Calculated properties

## Cd(OH)Cl (cadmium hydroxychloride) [P63mc], holes
HSE06 + SOC results
Seebeck coefficient at 600 K (doping 1e+18 per cm³): 840 μV/K
Seebeck coefficient at 600 K (doping 1e+19 per cm³): 642 μV/K
Seebeck coefficient at 600 K (doping 1e+20 per cm³): 443 μV/K
Seebeck coefficient at 600 K (doping 1e+21 per cm³): 245 μV/K

## InVO4 (indium vanadate) [I41/amd], electron carriers
r²SCAN + SOC results
Seebeck coefficient at 600 K (doping 1e+18 per cm³): -752 μV/K
Seebeck coefficient at 600 K (doping 1e+19 per cm³): -554 μV/K
Seebeck coefficient at 600 K (doping 1e+20 per cm³): -356 μV/K
Seebeck coefficient at 600 K (doping 1e+21 per cm³): -165 μV/K

## Sr5Te4S [I4/mmm], electrons
HSE06 + SOC results
Seebeck coefficient at 600 K (doping 1e+18 per cm³): -563 μV/K
Seebeck coefficient at 600 K (doping 1e+19 per cm³): -367 μV/K
Seebeck coefficient at 600 K (doping 1e+20 per cm³): -182 μV/K
Seebeck coefficient at 600 K (doping 1e+21 per cm³): -52 μV/K

## LuAgSi [P-62m], electrons
HSE06 + SOC results
Seebeck coefficient at 600 K (doping 1e+18 per cm³): -18 μV/K
Seebeck coefficient at 600 K (doping 1e+19 per cm³): -18 μV/K
Seebeck coefficient at 600 K (doping 1e+20 per cm³): -21 μV/K
Seebeck coefficient at 600 K (doping 1e+21 per cm³): -23 μV/K

## As5Ba8F [I-4], electron carriers
r²SCAN + SOC results
remark: The undoped crystal's own electrons and holes change the coefficient by 10 μV/K or more up to 10¹⁸ per cm³ at 900 K, and the second set's often at heavier doping and lower temperature too. Those values hang on the gap, and on giving electrons and holes the same relaxation time. r2SCAN usually makes a gap too narrow. HSE06 gives these bands a gap of 1.40 eV
Seebeck coefficient at 600 K (doping 1e+18 per cm³): -522 μV/K
Seebeck coefficient at 600 K (doping 1e+19 per cm³): -327 μV/K
Seebeck coefficient at 600 K (doping 1e+20 per cm³): -155 μV/K
Seebeck coefficient at 600 K (doping 1e+21 per cm³): -59 μV/K

## CuPbTm [P63mc], holes
HSE06 hybrid DFT results
Seebeck coefficient at 600 K (doping 1e+18 per cm³): -19 μV/K
Seebeck coefficient at 600 K (doping 1e+19 per cm³): -19 μV/K
Seebeck coefficient at 600 K (doping 1e+20 per cm³): -19 μV/K
Seebeck coefficient at 600 K (doping 1e+21 per cm³): 0 μV/K

## F13KSb4 [I4/m], holes
r²SCAN + SOC results
remark: The holes are so heavy that they may hop rather than move in bands, which the calculation assumes
Seebeck coefficient at 600 K (doping 1e+18 per cm³): 791 μV/K
Seebeck coefficient at 600 K (doping 1e+19 per cm³): 593 μV/K
Seebeck coefficient at 600 K (doping 1e+20 per cm³): 395 μV/K
Seebeck coefficient at 600 K (doping 1e+21 per cm³): 199 μV/K

## wurtzite indium antimonide, holes
r²SCAN + SOC results
remark: The undoped crystal's own electrons and holes change the coefficient by 10 μV/K or more up to 10¹⁹ per cm³ at 300 K, up to 10¹⁹ at 600 K and up to 10¹⁹ at 900 K, and the second set's often at heavier doping and lower temperature too. Those values, of which some even have their sign reversed, hang on the gap, and on giving electrons and holes the same relaxation time. r2SCAN can close a real gap. HSE06 gives these bands a gap of 0.12 eV
Seebeck coefficient at 600 K (doping 1e+18 per cm³): -58 μV/K
Seebeck coefficient at 600 K (doping 1e+19 per cm³): 150 μV/K
Seebeck coefficient at 600 K (doping 1e+20 per cm³): 132 μV/K

## CaN4P2 [Cc], electron carriers
HSE06 + SOC results
Seebeck coefficient at 600 K (doping 1e+18 per cm³): -675 μV/K
Seebeck coefficient at 600 K (doping 1e+19 per cm³): -478 μV/K
Seebeck coefficient at 600 K (doping 1e+20 per cm³): -290 μV/K
Seebeck coefficient at 600 K (doping 1e+21 per cm³): -144 μV/K

## Pt3Rb2S4 [Fmmm], electron carriers
HSE06 + SOC results
Seebeck coefficient at 600 K (doping 1e+18 per cm³): -695 μV/K
Seebeck coefficient at 600 K (doping 1e+19 per cm³): -497 μV/K
Seebeck coefficient at 600 K (doping 1e+20 per cm³): -303 μV/K
Seebeck coefficient at 600 K (doping 1e+21 per cm³): -122 μV/K

## IrScSi [Pnma], electron carriers
HSE06 + SOC results
Seebeck coefficient at 600 K (doping 1e+18 per cm³): 9 μV/K
Seebeck coefficient at 600 K (doping 1e+19 per cm³): 8 μV/K
Seebeck coefficient at 600 K (doping 1e+20 per cm³): 1 μV/K
Seebeck coefficient at 600 K (doping 1e+21 per cm³): -58 μV/K

## As4CdGa4Se [R3m], holes
HSE06 + SOC results
Seebeck coefficient at 600 K (doping 1e+18 per cm³): 508 μV/K
Seebeck coefficient at 600 K (doping 1e+19 per cm³): 316 μV/K
Seebeck coefficient at 600 K (doping 1e+20 per cm³): 158 μV/K
Seebeck coefficient at 600 K (doping 1e+21 per cm³): 71 μV/K

## PbCl2-type thorium disulfide [Pnma], holes
r²SCAN + SOC results
Seebeck coefficient at 600 K (doping 1e+18 per cm³): 612 μV/K
Seebeck coefficient at 600 K (doping 1e+19 per cm³): 418 μV/K
Seebeck coefficient at 600 K (doping 1e+20 per cm³): 245 μV/K
Seebeck coefficient at 600 K (doping 1e+21 per cm³): 114 μV/K

## BaCu2GeS4 [P3121], holes
HSE06 + SOC results
Seebeck coefficient at 600 K (doping 1e+18 per cm³): 616 μV/K
Seebeck coefficient at 600 K (doping 1e+19 per cm³): 418 μV/K
Seebeck coefficient at 600 K (doping 1e+20 per cm³): 226 μV/K
Seebeck coefficient at 600 K (doping 1e+21 per cm³): 89 μV/K

## MgS [R3m], electrons
r²SCAN + SOC results
Seebeck coefficient at 600 K (doping 1e+18 per cm³): -413 μV/K
Seebeck coefficient at 600 K (doping 1e+19 per cm³): -221 μV/K
Seebeck coefficient at 600 K (doping 1e+20 per cm³): -83 μV/K

## TiP-type AsHf, electron carriers
r²SCAN + SOC results
remark: The undoped crystal's own electrons and holes change the coefficient by 10 μV/K or more up to 10²¹ per cm³ at 300 K, up to 10²¹ at 600 K and up to 10²¹ at 900 K, and the second set's often at heavier doping and lower temperature too. Those values hang on the overlap, and on giving electrons and holes the same relaxation time. r2SCAN can close a real gap. HSE06 gives these bands no gap
Seebeck coefficient at 600 K (doping 1e+18 per cm³): -25 μV/K
Seebeck coefficient at 600 K (doping 1e+19 per cm³): -25 μV/K
Seebeck coefficient at 600 K (doping 1e+20 per cm³): -26 μV/K
Seebeck coefficient at 600 K (doping 1e+21 per cm³): -31 μV/K

## Sb2O5 [C2/c], electrons
r²SCAN + SOC results
Seebeck coefficient at 600 K (doping 1e+18 per cm³): -410 μV/K
Seebeck coefficient at 600 K (doping 1e+19 per cm³): -220 μV/K
Seebeck coefficient at 600 K (doping 1e+20 per cm³): -75 μV/K

## F7GeY [P21], holes
r²SCAN + SOC results
remark: The holes are so heavy that they may hop rather than move in bands, which the calculation assumes
Seebeck coefficient at 600 K (doping 1e+18 per cm³): 834 μV/K
Seebeck coefficient at 600 K (doping 1e+19 per cm³): 636 μV/K
Seebeck coefficient at 600 K (doping 1e+20 per cm³): 437 μV/K
Seebeck coefficient at 600 K (doping 1e+21 per cm³): 239 μV/K

## LiN3·H2O [P63/mcm], electron carriers
HSE06 + SOC results
Seebeck coefficient at 600 K (doping 1e+18 per cm³): -643 μV/K
Seebeck coefficient at 600 K (doping 1e+19 per cm³): -446 μV/K
Seebeck coefficient at 600 K (doping 1e+20 per cm³): -253 μV/K
Seebeck coefficient at 600 K (doping 1e+21 per cm³): -86 μV/K

## Sr5SeS4 [C2/m], holes
HSE06 + SOC results
Seebeck coefficient at 600 K (doping 1e+18 per cm³): 619 μV/K
Seebeck coefficient at 600 K (doping 1e+19 per cm³): 422 μV/K
Seebeck coefficient at 600 K (doping 1e+20 per cm³): 236 μV/K
Seebeck coefficient at 600 K (doping 1e+21 per cm³): 94 μV/K

## Au2MgO4 [I41/a], electron carriers
r²SCAN + SOC results
Seebeck coefficient at 600 K (doping 1e+18 per cm³): -770 μV/K
Seebeck coefficient at 600 K (doping 1e+19 per cm³): -572 μV/K
Seebeck coefficient at 600 K (doping 1e+20 per cm³): -374 μV/K
Seebeck coefficient at 600 K (doping 1e+21 per cm³): -183 μV/K

## CaLa2O4 [Pnma], electron carriers
HSE06 + SOC results
Seebeck coefficient at 600 K (doping 1e+18 per cm³): -605 μV/K
Seebeck coefficient at 600 K (doping 1e+19 per cm³): -407 μV/K
Seebeck coefficient at 600 K (doping 1e+20 per cm³): -218 μV/K
Seebeck coefficient at 600 K (doping 1e+21 per cm³): -62 μV/K

## AlHf2Pt2Sb [I-42d], electron carriers
r²SCAN + SOC results
remark: The undoped crystal's own electrons and holes change the coefficient by 10 μV/K or more up to 10¹⁸ per cm³ at 900 K, and the second set's often at heavier doping and lower temperature too. Those values hang on the gap, and on giving electrons and holes the same relaxation time. HSE06 gives these bands a gap of 1.24 eV
Seebeck coefficient at 600 K (doping 1e+18 per cm³): -642 μV/K
Seebeck coefficient at 600 K (doping 1e+19 per cm³): -445 μV/K
Seebeck coefficient at 600 K (doping 1e+20 per cm³): -260 μV/K
Seebeck coefficient at 600 K (doping 1e+21 per cm³): -106 μV/K

## Al2CaSi2 [P-3m1], electron carriers
HSE06 + SOC results
Seebeck coefficient at 600 K (doping 1e+18 per cm³): -50 μV/K
Seebeck coefficient at 600 K (doping 1e+19 per cm³): -54 μV/K
Seebeck coefficient at 600 K (doping 1e+20 per cm³): -79 μV/K
Seebeck coefficient at 600 K (doping 1e+21 per cm³): -52 μV/K

## NbO(PO4) (niobium oxyphosphate) [Pna21], electron carriers
HSE06 + SOC results
Seebeck coefficient at 600 K (doping 1e+18 per cm³): -718 μV/K
Seebeck coefficient at 600 K (doping 1e+19 per cm³): -520 μV/K
Seebeck coefficient at 600 K (doping 1e+20 per cm³): -320 μV/K
Seebeck coefficient at 600 K (doping 1e+21 per cm³): -112 μV/K

## Ag3O8P2Sc [C2/m], holes
HSE06 + SOC results
remark: The holes are so heavy that they may hop rather than move in bands, which the calculation assumes
Seebeck coefficient at 600 K (doping 1e+18 per cm³): 807 μV/K
Seebeck coefficient at 600 K (doping 1e+19 per cm³): 608 μV/K
Seebeck coefficient at 600 K (doping 1e+20 per cm³): 409 μV/K
Seebeck coefficient at 600 K (doping 1e+21 per cm³): 207 μV/K

## CrO12W3 [P1], electron carriers
r²SCAN + SOC results
Seebeck coefficient at 600 K (doping 1e+18 per cm³): -809 μV/K
Seebeck coefficient at 600 K (doping 1e+19 per cm³): -611 μV/K
Seebeck coefficient at 600 K (doping 1e+20 per cm³): -412 μV/K
Seebeck coefficient at 600 K (doping 1e+21 per cm³): -214 μV/K

## SrCaS6 [C2], holes
HSE06 + SOC results
Seebeck coefficient at 600 K (doping 1e+18 per cm³): 552 μV/K
Seebeck coefficient at 600 K (doping 1e+19 per cm³): 355 μV/K
Seebeck coefficient at 600 K (doping 1e+20 per cm³): 171 μV/K
Seebeck coefficient at 600 K (doping 1e+21 per cm³): 52 μV/K

## Ge (germanium), electron carriers
r²SCAN + SOC results
remark: The undoped crystal's own electrons and holes change the coefficient by 10 μV/K or more up to 10¹⁸ per cm³ at 600 K and up to 10¹⁹ at 900 K, and the second set's often at heavier doping and lower temperature too. Those values hang on the gap, and on giving electrons and holes the same relaxation time. r2SCAN usually makes a gap too narrow. HSE06 gives these bands a gap of 0.69 eV
Seebeck coefficient at 600 K (doping 1e+18 per cm³): -332 μV/K
Seebeck coefficient at 600 K (doping 1e+19 per cm³): -303 μV/K
Seebeck coefficient at 600 K (doping 1e+20 per cm³): -136 μV/K

## AlMgO5P [P21/c], electron carriers
HSE06 + SOC results
Seebeck coefficient at 600 K (doping 1e+18 per cm³): -490 μV/K
Seebeck coefficient at 600 K (doping 1e+19 per cm³): -294 μV/K
Seebeck coefficient at 600 K (doping 1e+20 per cm³): -122 μV/K

## Hg3SSe2 [Cc], holes
r²SCAN + SOC results
remark: The undoped crystal's own electrons and holes change the coefficient by 10 μV/K or more up to 10¹⁹ per cm³ at 300 K, up to 10²⁰ at 600 K and up to 10²⁰ at 900 K, and the second set's often at heavier doping and lower temperature too. Those values, of which some even have their sign reversed, hang on the gap, and on giving electrons and holes the same relaxation time. r2SCAN can close a real gap. HSE06 gives these bands no gap
Seebeck coefficient at 600 K (doping 1e+18 per cm³): -38 μV/K
Seebeck coefficient at 600 K (doping 1e+19 per cm³): 10 μV/K
Seebeck coefficient at 600 K (doping 1e+20 per cm³): 196 μV/K
Seebeck coefficient at 600 K (doping 1e+21 per cm³): 93 μV/K

## Sr4BiNTe [I4mm], electrons
HSE06 + SOC results
Seebeck coefficient at 600 K (doping 1e+18 per cm³): -455 μV/K
Seebeck coefficient at 600 K (doping 1e+19 per cm³): -262 μV/K
Seebeck coefficient at 600 K (doping 1e+20 per cm³): -104 μV/K